monoclinic Br1 Cl1 Pt1 (space group Cm) was studied in HSE06, where its calculated direct band gap equals 2.62 eV.

Within PBE, cubic Al1 Ir1 Mg1 Pd1 (space group F-43m) is found to have a calculated band-gap energy of 0.00 eV.

Within PBE, cubic Ru3 Sm1 (space group Pm-3m) is found to have a ρ_calc of 11.06 g cm⁻³, an E_compound − E_competing phases of 499 meV/atom and an electronic density of states at the Fermi level N(EF) of 1.71 per eV per atom.

Within r2SCAN+rVV10, RbCo2TeO6 (space group Ama2) is found to have a bulk modulus B0 of 66 GPa.

Within r2SCAN+D4, triclinic Cl5 H3 N1 Sb1 (space group P1) is found to have a ρ_calc of 2.41 g cm⁻³ and an E_compound − E_competing phases of 182 meV/atom.

orthorhombic Ni5 P1 Si3 Sn1 (space group Cmc2_1) was studied in r²SCAN, where its volume equals 13.0 A^3/atom.

rhombohedral Mn1 O3 Tc1 (space group R3c) was studied in PBE+U, where its altermagnetic (AM) stabilisation energy ΔE = min(E_non-AM) − min(EAM) equals 83.1 meV per magnetic atom, its mean altermagnetic band splitting equals 0.038 eV and its largest altermagnetic band splitting equals 0.20 eV.

monoclinic As2 Mn2 Zn1 (space group Cm) was studied in r2SCAN+rVV10, where its magnetic moment per atom equals 0.00 μB/atom.

Within r²SCAN, tetragonal As2 Ir2 Na1 (space group I4/mmm) is found to have a magnetic moment per atom of 0.00 μB/atom.

rhombohedral F3 Li1 Sr1 (space group R-3c) was studied in PBE0, where its calculated band-gap energy equals 10.47 eV.

hexagonal Be2 Tc1 (space group P6_3/mmc) was studied in r²SCAN, where its ρ_calc equals 6.65 g cm⁻³, its E_compound − E_competing phases equals -94 meV/atom, its cohesive energy (E_coh) equals 5.04 eV atom⁻¹ and its electronic density of states at the Fermi level N(EF) equals 0.39 per eV per atom.

tetragonal Cu1 F3 Tl1 (space group P4/mmm) was studied in HSE06, where its calculated direct band gap equals 1.48 eV.